Task: estimate the binary-encounter-Bethe (BEB) theory on G0W0 levels//ωB97X-D3(BJ) result for gaseous PtMe(cod) (name: (1,5-cyclooctadiene)(methyl)platinum) (remark: not checked against measurements).
Answer: total electron impact ionisation cross-section at 50 eV 32.6 Å², total electron impact ionisation cross-section at 70 eV 33.9 Å², total electron impact ionisation cross-section at 100 eV 32.6 Å², total electron impact ionisation cross-section at 200 eV 25.5 Å², total electron impact ionisation cross-section at 500 eV 14.9 Å² and total electron impact ionisation cross-section at 1000 eV 8.98 Å²

Task: estimate the ωB97M-V//ωB97X-D3(BJ) result for the encounter complex in the gas-phase protolytic reaction of MoO(OH)<sub>3</sub>Cl with H<sub>2</sub>O yielding MoO(OH)<sub>4</sub> and HCl (2S+1 = 1) (remark: not checked against measurements).
Answer: H<sub>rel</sub> (298 K, separated reactants as zero) -49.6 kJ mol⁻¹

Task: estimate the DD-PBE0 on r2SCAN geometries result for an extra Rh atom in organosilicate glass (SiCOH) with CH<sub>2</sub> as a quarter of its bridges (q = +2 e, Fermi level in mid-gap, arithmetic mean over the global-minimum sites of the cells) (remark: not checked against measurements; the glass is a bond-switching model; this method may prefer other sites).
Answer: solution energy relative to a free Rh atom 1.76 eV

Task: estimate the LAK on r2SCAN geometries result for monoclinic β-Ga<sub>2</sub>O<sub>3</sub> (C2/m) with 4.17% of the Ga atoms replaced by Te (1.6×10²¹ cm⁻³) (neutral dopant in a periodic supercell, site coordinated by 6 O, undoped r2SCAN lattice parameters, C<sub>s</sub> site symmetry, without SOC) (remark: not checked against measurements; another form is close in energy, and other methods may prefer it).
Answer: conduction electron group velocity as a fraction of the undoped band's at the filling level for one electron per dopant atom, corrected for folding by the dopant superlattice 0.90, fraction of spectral weight remaining in the unfolded conduction band at the one-electron-per-dopant filling level 82 %, relative Te weight in conduction-band states at the one-electron-per-dopant filling level 6.2 % and contribution of the replaced host atom to the conduction band before doping, at the Fermi level for one electron per dopant 2.1 %

Task: estimate the r2SCAN-D4/SMD//B3LYP-D4 result for neutral Al–P bond hydrolysis in Al(OH)<sub>2</sub>(H<sub>2</sub>O)–PH<sub>2</sub> (AlP cluster model) in water (hydrolysis in pure water, 3 additional explicit water molecules) (remark: this method missed its lab check; the metal has fewer neighbors than in many solids, so may react far more easily than its film; the metal may hold too few waters; ωB97M-V's barriers on metals are below measured ones).
Answer: ΔG‡ at 25 °C (maximum rise in G from the reactants or any prior minimum) 47.2 kJ mol⁻¹ and log10 of the Eyring rate constant per bond (s⁻¹) in pure water at 25 °C 4.5

Task: estimate the r2SCAN meta-GGA result for Ar<sub>i</sub> migration in ZrSi<sub>2</sub> (Cmcm, No. 63) (ground state Ar on an Si site with that Si atom ejected, highest saddle for diffusion in the (010) plane, Ar coordinated by 2 Zr and 6 Si, host Si relaxed off lattice sites).
Answer: Ar Bader charge -0.21 e and V<sub>Bader</sub>(Ar) 16.8 Å³

Task: estimate the HSE06 hybrid DFT result for a nearest-neighbor La<sub>Hf</sub>–H<sub>i</sub> pair in HfZrO<sub>4</sub> (Pc, No. 7) (polar orthorhombic phase, Hf and Zr in alternate (001) planes, charge +1, spin 1/2, about C1 symmetry, nucleus: Zr with 7 O at 2.01 to 2.35 Å, 2.11 Å from the atom with the most spin) (remark: a lower, rearranged state exists; the isotropic part is numerically unsure by about 3 MHz; the isotropic part lacks core polarization).
Answer: ⁹¹Zr isotropic hyperfine coupling constant 14.7 MHz

Q: What does r2SCAN+rVV10 give for a surface W atom (bonded to 10 W, and to Co of the adsorbate; level with the adsorbate-free surface's top heavy atom; one of 3 alike) beside the adsorbed product of the step Co(C5H5)(CO)* → Co(C5H5)* + CO* (earlier: CoCp(CO)2 dissociates at its bond to CO) on clean (110) surface of tungsten (coverage 0.88 × 10¹⁴ cm⁻²) (remark: the product may have lower forms)?
A: The minimum bond distance r<sub>min</sub>(W–W) is 2.71 Å, the maximum W–W bond length is 3.19 Å and the substrate–adsorbate bond distance d(W–Co) is 2.80 Å.

Q: What does r2SCAN ΔSCF on r2SCAN+rVV10 geometries give for a C atom (in C4H10Al; bonded to 3 H and C; one of 2 alike) of reacted AlEt3 (split into C4H10AlCl (with Cl from the slab, with no bond to the surface) and C2H5 (on Si)) on Si0.5Ge0.5(100)-(2×1), with one Cl on each dimer atom (coverage 0.82 per nm²) (remark: its lab check passed, but had no case like this; one random arrangement of the alloy; other products may be lower)?
A: The E<sub>B</sub>(C 1s) (adsorbate-free surface E<sub>vac</sub> = 0, calibrated to one experimental line) is 289.16 eV.

Q: What does r2SCAN ΔSCF on r2SCAN+rVV10 geometries give for an N atom (in NH; bonded to H, and to 3 Al of the surface) of the adsorbed product of the step NH2* → NH* + H* (earlier: NH2 is adsorbed alone) on clean (111) surface of aluminum (coverage 0.91 × 10¹⁴ cm⁻²) (remark: its lab check passed, but had no case like this; the product may have lower forms)?
A: The E<sub>B</sub>(N 1s) (E<sub>F</sub> = 0, calibrated to one experimental line) is 397.48 eV.

Q: What does rev-vdW-DF2//r2SCAN+rVV10 give for the reaction Sc(OCH3)2* + F* + Si(CH3)3(OCH3)(g) → Sc(OCH3)3* + SiF(CH3)3(g) at a top Sc atom (originally bonded to 6 F) on sixfold-coordinated site on ScF<sub>3</sub>(100) (A = 1.62 nm² per surface cell) (remark: not checked against measurements)?
A: The reaction energy for uptake of the ligand is 0.02 eV.

Q: What does optB88-vdW//rev-vdW-DF2 give for the reaction N(CH3)2* → CH3NCH2* + H* on Al-terminated Al3Ta(110) precovered with 8.6 O per nm² (1.4 nm² cell) (remark: the same calculation in rev-vdW-DF2 missed its lab check on clean surfaces' barriers; the surface itself rearranges; the layer rearranges into a lower form than its reference; the layer has a lower arrangement that the search missed; counts from the reactant's rearranged layer; the search may have missed a lower arrangement of the layer)?
A: The intrinsic activation energy of the surface step, from the adsorbed reactant is 1.64 eV.

Q: What does RPBE on r2SCAN geometries give for the point defect Ni<sub>B</sub> in HfB<sub>2</sub> (P6/mmm, No. 191) (chemical potentials bounded by the elemental phases or spontaneous vacancy formation, competing compounds not considered) (remark: not checked against measurements; may not be converged with the cell's size)?
A: The solution energy of Ni under Hf-rich conditions, relative to bulk Ni is 0.35 eV and the solution energy of Ni under B-rich conditions, relative to bulk Ni is 1.82 eV.

Task: estimate the DFT (PBEsol) result for perovskite SrZrO<sub>3</sub> with 1 Sc substituting for Zr and 1 H interstitial per 8 formula units (lowest-energy config. found, stress = 0, SG P1, pseudocubic a ≤ b ≤ c) (remark: not checked against measurements; includes local shifts around the defects).
Answer: mean polar off-centring of zirconium along the a axis 0.008 Å, average Zr polar off-centering along b 0.004 Å and average polar displacement of Zr along c 0.018 Å

Task: estimate the binary-encounter-Bethe (BEB) theory on G0W0 levels//ωB97X-D3(BJ) result for gaseous SiMe3(CH2tBu) (name: trimethyl(neopentyl)silane) (remark: not checked against measurements).
Answer: k<sub>ion</sub> (Maxwellian electrons, k<sub>BT</sub> = 2 eV) 5.1e-16 m³/s, k<sub>ion</sub> (Maxwellian electrons, k<sub>BT</sub> = 3 eV) 4.9e-15 m³/s, k<sub>ion</sub> (Maxwellian electrons, k<sub>BT</sub> = 5 eV) 3.5e-14 m³/s and k<sub>ion</sub> (Maxwellian electrons, k<sub>BT</sub> = 10 eV) 1.9e-13 m³/s

Task: estimate the DFT-LDA result for polar orthorhombic (Pca21) ZrO2 with Al on 3.12% of the cation sites and Cl on 1.56% of the anion sites (stress-free, one quasi-random Zr31AlO63Cl cell, single domain, axis 1 the long one and 3 along the polarization as counted from fluorite) (remark: not checked against measurements).
Answer: C11 374 GPa, C22 384 GPa, C33 368 GPa, C23 129 GPa, C13 117 GPa and C12 153 GPa

Q: What does DFT (PBEsol) give for the band of the bend of CH bonded to two C (the 6th highest in wavenumber of 7 such; one mode per cell) at the reacting site after the step Si-H* + CoCp2 → Si-C5H5* + CoH(C5H5) on Si(100)-(2×1), with one H on each dimer atom (1.2 nm² cell) (remark: the product may have lower forms)?
A: The harmonic wavenumber is 742 cm-1.

Q: What does r2SCAN+rVV10 on rescaled r2SCAN geometries give for Ar bound to the C vacancy in TaC (Fm-3m, No. 225) (remark: not checked against measurements; the small cell strains the interstitial, raising its energy)?
A: The base-10 logarithm of the number of vacancies per host atom needed to bind half of the argon atoms at 100 °C is -67.7, the base-10 logarithm of the number of vacancies per host atom needed to bind half of the argon atoms at 400 °C is -37.2 and the base-10 logarithm of the number of vacancies per host atom needed to bind half of the argon atoms at 800 °C is -23.0.

Q: What does BEEF-vdW + harmonic transition-state theory on rescaled rev-vdW-DF2 geometries and vibrations give for outward diffusion of C at the stepped Rh(211) surface (1.4 C atoms/nm², from its most stable site 2.15 to 4.3 Å deep to that up to 2.15 Å deep) (remark: the same calculation in rev-vdW-DF2 missed its lab check)?
A: The log₁₀ rate constant (s⁻¹) at 200 °C is -2.7, the log₁₀ rate constant (s⁻¹) at 300 °C is 0.0 and the log₁₀ rate constant (s⁻¹) at 400 °C is 1.9.

Task: estimate the rev-vdW-DF2 result for a bilayer of WSiGeN4 (N-Si-N-W-N-Ge-N from the bottom) on WSi2N4 in AbBcBbA AbBcBbA stacking (stacking order: bottom → top, anions: uppercase, in-plane lattices: strained to match) (remark: not checked against measurements).
Answer: relative energy with respect to AbBcBbA BcCaCcB stacking 60.41 meV per unit cell, interlayer separation measured between the facing planes of atoms 3.497 Å and dipole potential step (upper vacuum relative to lower vacuum) -545.0 mV

Task: estimate the optB88-vdW//rev-vdW-DF2 result for the elementary step *CH<sub>3</sub>C(CH<sub>2</sub>)NH<sub>2</sub> → *CH<sub>2</sub>C(CH<sub>2</sub>)NH<sub>2</sub> + *H on the Ni/Si-terminated (010) facet of NiSi in the cell setting with b < a < c (remark: not checked against measurements).
Answer: reaction energy for separately adsorbed reactants and products 0.24 eV

Q: What does harmonic transition-state theory on optB88-vdW//rev-vdW-DF2 give for the elementary step Hf(NH)F4* → Hf(NH)F3* + F* at the Hf/N-terminated (100) surface of HfN (remark: the same calculation in rev-vdW-DF2 missed its lab check on barriers)?
A: The log10 k<sub>fwd</sub> (s⁻¹) at 200 °C is -0.5, the log10 k<sub>fwd</sub> (s⁻¹) at 300 °C is 1.8, the log10 k<sub>fwd</sub> (s⁻¹) at 400 °C is 3.5 and the log10 of the reverse rate constant in s⁻¹ at 300 °C, per site at unit coverages is 5.8.

Task: estimate the rev-vdW-DF2//r2SCAN+rVV10 result for the reaction GeCl4(g) → GeCl3* + Cl* (dissociative adsorption) at the two atoms of one dimer (bare Ge and bare Ge) on Cl/Ge(001)-(2×1), Cl-covered everywhere but the reaction site (lateral cell area of 2.56 nm²) (remark: r2SCAN+rVV10 missed its lab check on barriers).
Answer: forward reaction barrier from the adsorbed state 0.54 eV, E<sub>TS</sub> relative to separated reactants -0.08 eV, E<sub>a</sub>,rev 1.41 eV and overall energy barrier (largest rise from any state to a later one) 0.54 eV

Task: estimate the transition-state theory with Eckart tunneling on PBE0-D3(BJ)//ωB97X-D3(BJ) result for the gas-phase addition WO2Cl2 + SiCl(CH3)3 → WO(Si(CH3)3(O))Cl3 (remark: not checked against measurements; may be far slower at low pressure).
Answer: log10 rate constant (cm3 molecule-1 s-1, 100 °C, high-P limit) -24.2, log10 rate constant (cm3 molecule-1 s-1, 200 °C, high-P limit) -22.4, log10 rate constant (cm3 molecule-1 s-1, 300 °C, high-P limit) -21.2 and log10 rate constant (cm3 molecule-1 s-1, 400 °C, high-P limit) -20.3